When AlGa$_{5}$N$_{3}$P$_{3}$ (space group Cm) is calculated with BEEF-vdW, the near-Fermi-level density of states (DOS, window half-width ≈ 0.4 eV) is 0.081 states/eV per atom and the enthalpy of mixing ΔH$_{mix}$ from the R3m end members Al$_{2}$NP and Ga$_{2}$NP is 13.40 meV atom⁻¹.